Calculated properties

rev-vdW-DF2//r²SCAN+rVV10 predicts that the reaction O-[C5H10F3Si]* + Hf(NMe2)4 → O-Hf(NMe2)3* + [C5H10F3Si]NMe2 (Hf(NMe2)4 = tetrakis(dimethylamido)hafnium) at a full inhibitor layer of (dimethylamino)dimethyl(3,3,3-trifluoropropyl)silane (bound by SiMe2(C2H4CF3)(NMe2) + H* → SiC5H10F3* + C2H7N; 1.7 per nm²) on amorphous HfO2 with 6.7 OH/nm² (1.19 nm² supercell) (remark: not checked against measurements; one patch of a glass that a learned potential made; other bonds change too) has a reaction energy before product desorption, relative to the separated reactants of -0.54 eV and a ΔE_rxn (separated reactants → separated products) of -0.30 eV.
optB88-vdW//r²SCAN+rVV10 predicts that the reaction [C2H4S2]H* + Ru(EtCp)2 → [C2H4S2]Ru(EtCp)* + EtCpH (Ru(EtCp)2 = bis(ethylcyclopentadienyl)ruthenium) at a full inhibitor layer of 1,2-ethanedithiol (bound by ethanedithiol → C2H5S2* + ½ H2; 3.4 per nm²) on bare (100) face of TiN (1.78 nm² supercell) (remark: not checked against measurements; other bonds change too; the reference layer relaxed to a lower form) has a reaction energy before product desorption, relative to the separated reactants of 0.27 eV and a ΔE_rxn (separated reactants → separated products) of 0.19 eV.